wurtzite gallium mononitride, beryllium-aluminum pair (Be_Ga–Al_Ga), charge 0, spin 1/2, about Cs symmetry, nucleus: Ga with 4 N at 1.94 to 1.95 Å, 4.39 Å from the atom with the most spin, mean of 2 alike by r²SCAN on HSE06 geometries (remark: the isotropic part lacks core polarization; in a test radical the isotropic part was over 25% off the all-electron value) → gallium-69 contact hyperfine constant -9.53 MHz, ⁶⁹Ga anisotropic hyperfine parameter b (A∥ = a + 2b) 0.80 MHz
β-Ga2O3 (C2/m), Tc on Ga's site, charge +2, spin 1, on the Ga site with 6 O at a mean 2.00 Å, about C1 symmetry, nucleus: Ga with 6 O at 1.91 to 2.16 Å, 3.13 Å from the atom with the most spin by PBEsol on HSE06 geometries (remark: the isotropic part lacks core polarization) → gallium-69 contact hyperfine constant 70.7 MHz, ⁶⁹Ga anisotropic hyperfine parameter b (A∥ = a + 2b) 2.42 MHz